{"compound": "OH⁻-mediated aqueous cleavage of the Si-O bond, deposited-SiO2 cluster model Si(OH)3-OC2H5", "system": "with 3 extra explicit water molecules and 1 M etchant, via an associative route", "method": "PBE0-D3(BJ)/SMD//B3LYP-D4", "remark": "this method missed its lab check", "Gibbs free energy of activation ΔG‡ at 25 °C for the greatest climb from the reactants or any previously reached minimum [kJ mol⁻¹]": 52.9, "base-10 logarithm of the per-bond Eyring rate in s⁻¹ at 25 °C and an etchant concentration of 1 mol L⁻¹": 3.5}
{"compound": "the aqueous cleavage of the Si-O bond of Si(OSiH3)(OH)2-OSiH3 (a cluster model of SiO2) by HF2⁻", "system": "1 further explicit water, etchant at 1 mol/L, associative path", "method": "PBE0-D3(BJ)/SMD//B3LYP-D4", "remark": "this method missed its lab check; with so few waters the barrier may be far off", "Gibbs free energy of activation ΔG‡ at 25 °C for the greatest climb from the reactants or any previously reached minimum [kJ mol⁻¹]": 47.8, "base-10 logarithm of the per-bond Eyring rate in s⁻¹ at 25 °C and an etchant concentration of 1 mol L⁻¹": 4.4}